Simulation summary

r2SCAN+rVV10 predicts that perovskite SrTiO3 with 3 Ca for Sr in 8 formula units (one quasi-random cell, stress-free, space group Pm, pseudocubic axes a ≤ b ≤ c) (remark: not checked against measurements; the perovskite cell's tilts and polarity may come from its cation order; omits the quantum motion that keeps real SrTiO3 non-polar; includes local shifts around the defects) has a mean polar displacement of Ti along a of 0.000 Å, a mean polar displacement of Ti along b of 0.043 Å and a mean polar displacement of Ti along c of 0.075 Å. GGA-PBEsol predicts that zirconium-alloyed rutile TiO<sub>2</sub> containing 1 Zr in place of Ti per 16 formula units (stress-free, space group Fmm2, the ideal rutile cell's axes a ≤ b) (remark: not checked against measurements; functionals disagree on whether it's polar; undoped rutile TiO2 comes out much too soft; includes local shifts around the defects) has a mean polar displacement of Ti along a of 0.000 Å, a mean polar displacement of Ti along b of 0.000 Å and a mean polar displacement of Ti along c of 0.048 Å. r2SCAN+rVV10 predicts that rutile TiO<sub>2</sub> with 1 Ti replaced by Al and 1 by Ta in a supercell of 8 formula units (lowest-energy configuration found, relaxed to zero stress, space group Cm, parent rutile axes with a ≤ b) (remark: not checked against measurements; undoped rutile TiO2 comes out much too soft; includes local shifts around the defects) has a mean polar displacement of Ti along a of 0.020 Å, a mean polar displacement of Ti along b of 0.020 Å and a mean polar displacement of Ti along c of 0.033 Å. GGA-PBEsol gives tin-alloyed rutile TiO<sub>2</sub> containing 1 Sn in place of Ti per 8 formula units ((101) film coherently strained to MoO<sub>2</sub>, space group P1, axes of the ideal rutile cell) (remark: not checked against measurements; for one orientation of the dopants; undoped rutile TiO2 comes out much too soft; includes local shifts around the defects) a mean polar displacement of Ti along a of 0.026 Å, a mean polar displacement of Ti along b of 0.031 Å and a mean polar displacement of Ti along c of 0.004 Å. r2SCAN+rVV10 gives an anatase cell of 8 TiO<sub>2</sub> units in which erbium replaces 2 of the titanium atoms and 1 oxygen atom is missing (stress-free P1 structure, lowest-energy arrangement identified, parent anatase axes, a ≤ b) (remark: not checked against measurements; the anatase cell is probably only metastable; the anatase cell is partly reconstructed; an anion lies between two sites, so this means little; includes local shifts around the defects) a mean polar displacement of Ti along a of 0.050 Å, a mean polar displacement of Ti along b of 0.002 Å, a mean polar displacement of Ti along c of 0.052 Å and an ionic polarization from formal charges of 13.0 μC/cm². DFT-LDA predicts that rutile TiO<sub>2</sub> with 1 Ti replaced by Al and 1 by Ta in a supercell of 8 formula units (lowest-energy arrangement considered, (101) film with in-plane lattice parameters fixed to those of SnO<sub>2</sub>, SG P1, axes as in ideal rutile) (remark: not checked against measurements; for one orientation of the dopants; undoped rutile TiO2 comes out much too soft; includes local shifts around the defects) has a mean polar displacement of Ti along a of 0.037 Å, a mean polar displacement of Ti along b of 0.009 Å, a mean polar displacement of Ti along c of 0.013 Å and an ionic polarization from formal charges of 5.0 μC/cm². r2SCAN+rVV10 gives Sc/Nb-substituted SrTiO<sub>3</sub> in the perovskite structure (1 Ti-site Sc and 1 Ti-site Nb per 8 f.u.) (lowest-energy config. found, stress = 0, SG P1, pseudocubic a ≤ b ≤ c) (remark: not checked against measurements; functionals give different space groups; omits the quantum motion that keeps real SrTiO3 non-polar; includes local shifts around the defects) a mean polar displacement of Ti along a of 0.085 Å, a mean polar displacement of Ti along b of 0.029 Å and a mean polar displacement of Ti along c of 0.032 Å. r2SCAN+rVV10 gives perovskite (SrTiO<sub>3</sub>)_4 containing 1 substitutional Ba at Sr positions ((111) film clamped to the lattice of SrRuO3, space group Pm, pseudocubic axes a ≤ b ≤ c) (remark: not checked against measurements; functionals disagree on how polar it is; for one orientation of the dopants; omits the quantum motion that keeps real SrTiO3 non-polar; includes local shifts around the defects) a mean polar displacement of Ti along a of 0.045 Å, a mean polar displacement of Ti along b of 0.056 Å and a mean polar displacement of Ti along c of 0.056 Å. DFT-LDA predicts that a (110) superlattice of rutile TiO2 and ZrO2 (1 and 1 cation planes in turn, stress-free, space group Pc, the ideal rutile cell's axes a ≤ b) (remark: not checked against measurements; undoped rutile TiO2 comes out much too soft) has a mean polar displacement of Ti along a of 0.127 Å, a mean polar displacement of Ti along b of 0.127 Å and a mean polar displacement of Ti along c of 0.098 Å. DFT-LDA gives an anatase cell of 16 TiO<sub>2</sub> units in which lead replaces 1 of the titanium atoms and 1 oxygen atom is missing (zero-stress geometry in Pm, lowest-energy atomic arrangement found, directions of the perfect anatase cell, taking a ≤ b) (remark: not checked against measurements; includes local shifts around the defects) a mean polar displacement of Ti along a of 0.022 Å, a mean polar displacement of Ti along b of 0.000 Å, a mean polar displacement of Ti along c of 0.027 Å and an ionic polarization from formal charges of 10.5 μC/cm². GGA-PBEsol gives BaTiO<sub>3</sub> perovskite ((110) epitaxial film at a biaxial misfit strain of 0%, R3m phase, pseudocubic axes chosen so that a ≤ b) (remark: not checked against measurements) a mean polar displacement of Ti along a of 0.103 Å, a mean polar displacement of Ti along b of 0.103 Å and a mean polar displacement of Ti along c of 0.101 Å. DFT-LDA predicts that Hf-doped anatase TiO<sub>2</sub> (5 Hf replacing Ti per 8 f.u.) (P2, one SQS, σ<sub>ij</sub> = 0, ideal anatase frame with a ≤ b) (remark: not checked against measurements; includes local shifts around the defects) has a mean polar displacement of Ti along a of 0.002 Å, a mean polar displacement of Ti along b of 0.002 Å, a mean polar displacement of Ti along c of 0.000 Å and an ionic polarization from formal charges of 0.1 μC/cm². r2SCAN+rVV10 predicts that a SrTiO<sub>3</sub>–BaTiO<sub>3</sub> perovskite superlattice with (001) orientation (1 and 3 cation planes in turn, stress-free, space group Cm, pseudocubic axes a ≤ b) (remark: not checked against measurements; omits the quantum motion that keeps real SrTiO3 non-polar) has a mean polar displacement of Ti along a of 0.090 Å, a mean polar displacement of Ti along b of 0.090 Å and a mean polar displacement of Ti along c of 0.100 Å. r2SCAN+rVV10 gives a rutile TiO<sub>2</sub> supercell (8 formula units) containing 1 interstitial H plus 1 Al substituting for Ti (lowest-energy configuration sampled, (110) thin film at 0% biaxial epitaxial strain, space group P1, axes referred to ideal rutile with a ≤ b) (remark: not checked against measurements; undoped rutile TiO2 comes out much too soft; includes local shifts around the defects) a mean polar displacement of Ti along a of 0.041 Å, a mean polar displacement of Ti along b of 0.003 Å and a mean polar displacement of Ti along c of 0.048 Å. DFT-LDA gives CaTiO<sub>3</sub> perovskite (biaxially strained (001) film, ε = +1%, space group P21, pseudo-cubic frame with a ≤ b) (remark: not checked against measurements; functionals disagree on how polar it is; its symmetry isn't settled) a mean polar displacement of Ti along a of 0.019 Å, a mean polar displacement of Ti along b of 0.000 Å and a mean polar displacement of Ti along c of 0.000 Å. GGA-PBEsol gives tin-alloyed rutile TiO<sub>2</sub> containing 6 Sn in place of Ti per 8 formula units (single SQS, zero stress, space group Cm, ideal rutile axes with a ≤ b) (remark: not checked against measurements; functionals disagree on whether it's polar; undoped rutile TiO2 comes out much too soft; includes local shifts around the defects) a mean polar displacement of Ti along a of 0.072 Å, a mean polar displacement of Ti along b of 0.072 Å, a mean polar displacement of Ti along c of 0.009 Å and an ionic polarization from formal charges of 4.9 μC/cm². r2SCAN+rVV10 gives a SrTiO<sub>3</sub>–LaScO<sub>3</sub> perovskite superlattice with (111) orientation (1 and 1 cation planes in turn, stress-free, space group Pc, pseudocubic axes a ≤ b ≤ c) (remark: not checked against measurements; omits the quantum motion that keeps real SrTiO3 non-polar) a mean polar displacement of Ti along a of 0.013 Å, a mean polar displacement of Ti along b of 0.005 Å and a mean polar displacement of Ti along c of 0.005 Å. DFT-LDA predicts that rutile TiO<sub>2</sub>–GeO<sub>2</sub> with (100) superlattice ordering (2 and 2 cation planes in turn, stress-free, space group Pmn21, the ideal rutile cell's axes) (remark: not checked against measurements; undoped rutile TiO2 comes out much too soft) has a mean polar displacement of Ti along a of 0.000 Å, a mean polar displacement of Ti along b of 0.032 Å, a mean polar displacement of Ti along c of 0.000 Å and an ionic polarization from formal charges of 5.6 μC/cm². r2SCAN+rVV10 predicts that perovskite SrTiO<sub>3</sub> with 2 Nb substituting for Ti and 1 Sr vacancy per 8 formula units (lowest-energy config. found, stress = 0, SG P2, pseudocubic a ≤ b ≤ c) (remark: not checked against measurements; omits the quantum motion that keeps real SrTiO3 non-polar; includes local shifts around the defects) has a mean polar displacement of Ti along a of 0.000 Å, a mean polar displacement of Ti along b of 0.000 Å and a mean polar displacement of Ti along c of 0.101 Å. r2SCAN+rVV10 gives rutile TiO2 with 2 Al for Ti and 1 O vacancy in 8 formula units (lowest arrangement found, stress-free, space group Cm, the ideal rutile cell's axes a ≤ b) (remark: not checked against measurements; a lower form of the rutile cell exists; undoped rutile TiO2 comes out much too soft; includes local shifts around the defects) a mean polar displacement of Ti along a of 0.038 Å, a mean polar displacement of Ti along b of 0.038 Å, a mean polar displacement of Ti along c of 0.042 Å and an ionic polarization from formal charges of 12.4 μC/cm². r2SCAN+rVV10 predicts that rutile TiO2 with 2 La for Ti and 2 interstitial Li in 8 formula units (lowest arrangement found, stress-free, space group Ima2, the ideal rutile cell's axes a ≤ b) (remark: not checked against measurements; undoped rutile TiO2 comes out much too soft; includes local shifts around the defects) has a mean polar displacement of Ti along a of 0.000 Å, a mean polar displacement of Ti along b of 0.000 Å and a mean polar displacement of Ti along c of 0.258 Å. r2SCAN+rVV10 predicts that Be-doped rutile TiO<sub>2</sub> with 1 Be replacing Ti and 1 O vacancy per 8 formula units (energetically most favorable arrangement found, stress-free (P1), referred to the ideal rutile cell with a ≤ b) (remark: not checked against measurements; undoped rutile TiO2 comes out much too soft; includes local shifts around the defects) has a mean polar displacement of Ti along a of 0.005 Å, a mean polar displacement of Ti along b of 0.014 Å and a mean polar displacement of Ti along c of 0.099 Å. DFT-LDA predicts that rutile TiO2 with 1 Sn for Ti in 8 formula units ((110) film at +2% biaxial strain, space group Cm, the ideal rutile cell's axes a ≤ b) (remark: not checked against measurements; undoped rutile TiO2 comes out much too soft; includes local shifts around the defects) has a mean polar displacement of Ti along a of 0.021 Å, a mean polar displacement of Ti along b of 0.021 Å and a mean polar displacement of Ti along c of 0.031 Å. DFT-LDA predicts that Zr-doped anatase TiO<sub>2</sub> (1 Zr replacing Ti per 8 f.u.) ((001) film at +2% biaxial strain, space group P2, the ideal anatase cell's axes a ≤ b) (remark: not checked against measurements; includes local shifts around the defects) has a mean polar displacement of Ti along a of 0.008 Å, a mean polar displacement of Ti along b of 0.008 Å and a mean polar displacement of Ti along c of 0.000 Å. r2SCAN+rVV10 gives rutile TiO2 ((111) film strained 25% of the way to the lattice of SnO2, space group C2, the ideal rutile cell's axes a ≤ b) (remark: not checked against measurements; its symmetry isn't settled; undoped rutile TiO2 comes out much too soft) a mean polar displacement of Ti along a of 0.000 Å, a mean polar displacement of Ti along b of 0.000 Å, a mean polar displacement of Ti along c of 0.000 Å and an ionic polarization from formal charges of 0.1 μC/cm². GGA-PBEsol gives perovskite (SrTiO<sub>3</sub>)_8 containing 4 substitutional Ca at Sr positions (one SQS supercell at zero stress, Pmm2 symmetry, a<sub>pc</sub> ≤ b<sub>pc</sub> ≤ c<sub>pc</sub>) (remark: not checked against measurements; the perovskite cell's tilts and polarity may come from its cation order; omits the quantum motion that keeps real SrTiO3 non-polar; includes local shifts around the defects) a mean polar displacement of Ti along a of 0.000 Å, a mean polar displacement of Ti along b of 0.000 Å and a mean polar displacement of Ti along c of 0.169 Å. DFT-LDA predicts that Bi/Li-substituted SrTiO<sub>3</sub> in the perovskite structure (1 Sr-site Bi and 1 Sr-site Li per 4 f.u.) (lowest-energy configuration found, zero stress, space group Pm, pseudocubic axes with a ≤ b ≤ c) (remark: not checked against measurements; omits the quantum motion that keeps real SrTiO3 non-polar; includes local shifts around the defects) has a mean polar displacement of Ti along a of 0.000 Å, a mean polar displacement of Ti along b of 0.085 Å and a mean polar displacement of Ti along c of 0.162 Å. GGA-PBEsol predicts that a SrTiO<sub>3</sub>–CaTiO<sub>3</sub> perovskite superlattice with (001) orientation (1 and 1 cation planes in turn, stress-free, space group Pmc21, pseudocubic axes a ≤ b) (remark: not checked against measurements; omits the quantum motion that keeps real SrTiO3 non-polar) has a mean polar displacement of Ti along a of 0.070 Å, a mean polar displacement of Ti along b of 0.070 Å and a mean polar displacement of Ti along c of 0.000 Å. r2SCAN+rVV10 gives RP-phase Sr<sub>2</sub>TiO<sub>4</sub> co-doped with 1 La at the Sr site and 1 Sc at the Ti site per 4 f.u. (lowest arrangement found, stress-free, space group P1, the ideal Ruddlesden-Popper cell's axes a ≤ b) (remark: not checked against measurements; includes local shifts around the defects) a mean polar displacement of Ti along a of 0.001 Å, a mean polar displacement of Ti along b of 0.013 Å and a mean polar displacement of Ti along c of 0.024 Å. GGA-PBEsol predicts that an anatase cell of 12 TiO<sub>2</sub> units in which bismuth replaces 2 of the titanium atoms and 1 oxygen atom is missing (stress-free P1 structure, lowest-energy arrangement identified, parent anatase axes, a ≤ b) (remark: not checked against measurements; the anatase cell is partly reconstructed; includes local shifts around the defects) has a mean polar displacement of Ti along a of 0.037 Å, a mean polar displacement of Ti along b of 0.017 Å, a mean polar displacement of Ti along c of 0.003 Å and an ionic polarization from formal charges of 12.6 μC/cm². DFT-LDA predicts that anatase-type TiO<sub>2</sub> with 3 Ga on the Ti sublattice and 1 Ga in interstitial positions per 12 formula units (stress-free P1 structure, lowest-energy arrangement identified, parent anatase axes, a ≤ b) (remark: not checked against measurements; includes local shifts around the defects) has a mean polar displacement of Ti along a of 0.005 Å, a mean polar displacement of Ti along b of 0.017 Å, a mean polar displacement of Ti along c of 0.016 Å and an ionic polarization from formal charges of 9.2 μC/cm². r2SCAN+rVV10 gives Bi-doped rutile TiO<sub>2</sub> with 2 Bi replacing Ti and 1 O vacancy per 16 formula units (lowest-energy configuration found, relaxed to zero stress, space group Cm, parent rutile axes with a ≤ b) (remark: not checked against measurements; the rutile cell can't hold a distortion that may lower it; undoped rutile TiO2 comes out much too soft; includes local shifts around the defects) a mean polar displacement of Ti along a of 0.026 Å, a mean polar displacement of Ti along b of 0.026 Å and a mean polar displacement of Ti along c of 0.018 Å.